Within LAK on r2SCAN geometries, an In atom (bonded to 5 O and 1 H; to 6 O without the defect; 2.32 Å from the defect) at an O vacancy holding two H (charge +2; as one H on metal and a hydroxyl; the missing O was bonded to 3 In and 1 Zn; nearest metals In at 1.8 Å, Zn at 2.0 Å, In at 2.4 Å, In at 2.6 Å and Ga at 3.5 Å) in amorphous InGaZnO4 (remark: such values missed their lab check, which had only other elements; a learned potential made the glass; includes a lasting rearrangement of the glass) is found to have a ¹¹⁵In quadrupolar coupling constant C_Q of -193 MHz.